{"formula": "ordered Sb2Se1.5Te1.5", "sg": "C2/m", "xc": "MACE-MPA-0 (machine-learned potential)", "volume per atom [Å³ per atom]": 31.9}